Computed values

MoIr₂Si₃ (Pmc2₁) / r2SCAN meta-GGA / nearest neighbours (Ir–Si) 2.36 Å / nearest neighbours (Mo–Si) 2.50 Å
Fe₂TcBr₈ (C2/m) / r2SCAN+U+rVV10 / nearest neighbours (Fe–Br) 2.33 Å / nearest neighbours (Tc–Br) 2.53 Å